{"compound": "CaAg4Au", "space_group": "F-43m", "method": "DFT (r2SCAN)", "mean net atomic charge of Ca from Bader analysis [e]": 1.44, "mean net atomic charge of Ag from Bader analysis [e]": -0.19, "mean net atomic charge of Au from Bader analysis [e]": -0.67}